Compound	Symmetry	Functional	Remark	Energy of mixing from Rh2CdPb3 and Rh2CdGe3 in the Fmm2 structure [meV/atom]
orthorhombic Rh2CdPb2Ge	Fmm2	SCAN	doubtful: it includes the strain energy of another functional's geometry	58.73